DFT results

[HSE] ZnRhIrSi (#216), (110) facet, 4.2 Å slab (remark: doubtful: it includes the strain energy of another functional's geometry): specific surface energy = 1.63 J m⁻²
[HSE] Rh₂Ti₂La (#139), (100) facet, 4.3 Å slab (remark: doubtful: it includes the strain energy of another functional's geometry): specific surface energy = 1.59 J m⁻²